Calculated properties

the gas-phase protolysis NbI5 + (CH3)2NNH2 → Nb(CH3N(CH3)NH)I4 + HI was studied in transition-state theory with Eckart tunneling on PBE0-D3(BJ)//ωB97X-D3(BJ) (remark: the same calculation in ωB97M-V missed its lab check on rates; part of the path wasn't followed, so the barrier may be higher; overstated, as the saddle lies below the reactants), where its log10 k at 100 °C (high-pressure limit, k in cm³ molecule⁻¹ s⁻¹) equals -15.0, its log10 k at 200 °C (high-pressure limit, k in cm³ molecule⁻¹ s⁻¹) equals -15.2, its log10 k at 300 °C (high-pressure limit, k in cm³ molecule⁻¹ s⁻¹) equals -15.4 and its log10 k at 400 °C (high-pressure limit, k in cm³ molecule⁻¹ s⁻¹) equals -15.5.
The reaction CH(CH3)2* → H* + C3H6(g) (β-hydride elimination; the group's β H atom goes to a surface Ge atom that is two bonds from its site) at the two atoms of one dimer (Ge-CH(CH3)2 and Ge-H) on otherwise clean Ge(001)-2×1 (2.56 nm² cell) was studied in r²SCAN+rVV10 (remark: not checked against measurements), where its activation barrier equals 1.77 eV, its reverse barrier height with respect to the products in their adsorbed state equals 0.73 eV and its energetic span δE, max(Ej − Ei) with state j after state i, desorption included equals 1.91 eV.
Within LAK on r²SCAN geometries, an In atom (neighbours O at 2.02, 2.09, 2.12, 2.19 and 2.21 Å; nearest metal In at 3.17 Å; 4.44 Å from the defect) at an O vacancy holding one H (charge 0; as H on metal; the missing O was bonded to 1 In and 2 Zn; nearest metals Zn at 1.6 Å, Zn at 2.0 Å, In at 2.1 Å, Zn at 3.8 Å and In at 4.0 Å) in low-density amorphous InGaZnO4 (5.24 g/cm³) (remark: a learned potential made the glass; it may ionize in a larger cell; this form is never the stable one in HSE06) is found to have a s-projected atomic spin population (PAW sphere) of 0.004 electrons, a p-orbital spin population in the atom's PAW sphere of -0.001 electrons and a d-orbital spin population in the atom's PAW sphere of 0.000 electrons.
Within DFT-PBEsol, a single Pd adatom at a B step (with a triangular microfacet) of Ti(0001) is found to have a nearest-neighbour distance to Ti at the foot of the step of 2.54 Å and a magnitude of the Hirshfeld spin moment at the step's foot of 0.00 μ_B.
the aqueous conversion of [Fe(C2HO4)(H2O)4]⁺ (octahedral, quintet, ligand bound by 2 carboxyl O, protonated at carboxyl O) to [Fe(C2HO4)(H2O)5]⁺ (octahedral, quintet, ligand bound by 1 carboxyl O, protonated at carboxyl O) (balanced by liquid water; ligand, in any protonation state: oxalate) was studied in ωB97M-V/SMD//B3LYP-D4 with no outer waters (remark: not checked against measurements), where its standard Gibbs free energy change at 25 °C equals 16.1 kJ/mol.
Sb on Ta's site in amorphous Ta4N (mean over sites) was studied in PBEsol on r²SCAN geometries (remark: not checked against measurements; a learned potential made the glass), where its site-substitution energy against elemental bulk Sb and Ta equals 1.30 eV.
Within binary-encounter-Bethe (BEB) theory on G0W0 levels//ωB97X-D3(BJ), gaseous HfOCl (name: chlorooxohafnium) (remark: not checked against measurements) is found to have a k_ion (Maxwellian electrons, kBT = 2 eV) of 5.1e-16 m³/s, a k_ion (Maxwellian electrons, kBT = 3 eV) of 3.3e-15 m³/s, a k_ion (Maxwellian electrons, kBT = 5 eV) of 1.8e-14 m³/s and a k_ion (Maxwellian electrons, kBT = 10 eV) of 8.1e-14 m³/s.
Within r²SCAN+rVV10, a top Zr atom (originally bonded to 6 F; already out on the surface, 6.4 Å from its lattice site) carrying 4 I (the surface has 4 F fewer) on F-covered monoclinic ZrO2(-111), 18.0 F atoms/nm² (in a rebuilt form of the surface, 1.33 nm² cell) (remark: a state may be metastable; includes a rearrangement of the surface; the surface has many rebuilt forms, and lower ones may exist; the surface is metastable, as it has a lower form) is found to have a Bader net atomic charge (NAC) of Zr of 2.21 e, a total net charge on the ligands (Bader) of -1.94 e, an outward relaxation of the Zr atom of 0.40 Å, a shortest Zr–surface bond length of 2.17 Å and a remaining surface coordination of the Zr atom, ligands excluded of 2.
The ligand transfer F* + AlCl(CH3)2 → Cl* + AlF(CH3)2, which hands Cl to a top Zr atom (originally bonded to 5 F and 3 O; already with 1 Cl in place of as many F) on fluorinated monoclinic ZrO2(-111), with 18.0 F per nm² (1.33 nm² cell) was studied in r²SCAN+rVV10 (remark: the ligand ends on another atom; the starting surface has a lower form; the surface is metastable, as it has a lower form), where its zero-point contribution to the reaction energy with reactants and products both at infinite separation equals -0.01 eV.
Within transition-state theory with Eckart tunneling on ωB97M-V//ωB97X-D3(BJ), the homogeneous gas-phase silylation step SiH2I2 + Si2Cl6 → SiH2ISiCl3 + SiCl3I (remark: not checked against measurements; a lower saddle may exist) is found to have a base-10 logarithm of the high-pressure-limit probability of reaction per collision at 100 °C of -45.9, a base-10 logarithm of the high-pressure-limit probability of reaction per collision at 200 °C of -37.5, a base-10 logarithm of the high-pressure-limit probability of reaction per collision at 300 °C of -31.9 and a base-10 logarithm of the high-pressure-limit probability of reaction per collision at 400 °C of -28.1.
gaseous S(OH)(OtBu)⁺ (doublet, cation of: (tert-butoxo)(hydroxo)sulfur) was studied in ωB97X-D3(BJ), where its Hirshfeld charge of the sulfur atom equals 0.53 e, its Hirshfeld charge on the OH ligand equals 0.12 e, its Hirshfeld charge of the tert-butoxy group equals 0.35 e, its integrated spin density on the S atom (Hirshfeld partitioning) equals 0.63, its Hirshfeld spin density on the hydroxide ligand equals 0.16 and its Hirshfeld spin population of the tert-butoxy group equals 0.21.
Within PBEsol ΔSCF on r²SCAN+rVV10 geometries, an O atom (bonded to H and C; accepting an H bond from O, donating 2 H bonds to O) of intact adsorbed 2,2,6,6-tetramethyl-3,5-heptanedione (enol) on amorphous Al2O3 with a surface OH density of 7.2 nm⁻² (coverage 0.45 per nm²) (remark: not checked against measurements; one small patch, and a learned potential made the glass; the surface is metastable, as it has a lower form) is found to have a core-level O 1s binding-energy shift (relative to O bonded to H and C in gaseous Hthd) of 0.52 eV.
Ba-doped polar orthorhombic ZrO2 (Pca2₁) with Ba on 6.25% of cation sites and charge-compensating vacancies on 3.12% of O sites ((111) film at 0% biaxial strain, one quasi-random Zr30Ba2O62 cell, uniform polarization reversal through the tetragonal structure) was studied in r²SCAN+rVV10 (remark: not checked against measurements; the tetragonal structure is distorted; the reversed state isn't stable), where its barrier toward the tetragonal phase equals 35.9 meV per formula unit.
Within HISS, hydrogen interstitial (H_i) in a-In-Sn-Zn-O with In:Sn:Zn = 1:1:1 (mean over samples, Fermi level at the conduction band minimum, against ½H2) (remark: a learned potential made the glass; the activation energy is too high, to judge by measurements on In-Ga-Zn oxides) is found to have an E_f + Em (lowest formation energy, long-range migration barrier), q = +1 of 0.33 eV.
the aqueous conversion of [Ni(C6H18N4)(H2O)2]²⁺ (octahedral, triplet, ligand bound by 4 amine N) to [Ni(C6H18N4)(H2O)]²⁺ (square pyramidal, triplet, ligand bound by 4 amine N) (balanced by liquid water; ligand, in any protonation state: triethylenetetramine) was studied in PBE0-D3(BJ)/SMD//B3LYP-D4 with no outer waters (remark: not checked against measurements), where its standard Gibbs free energy change at 25 °C equals 4.7 kJ/mol.
Within DFT-r2SCAN, a N_C-O_C pair in cubic diamond (C) (charge 0, Cs symmetry, atom: the defect's O, with 2 C as neighbours) is found to have a largest principal self-force constant with all other atoms frozen of 43.4 eV/Å², a second-largest eigenvalue of the single-atom Hessian (all other atoms frozen) of 33.5 eV/Å² and a smallest eigenvalue of the on-site force-constant matrix with all other atoms held fixed of 16.5 eV/Å².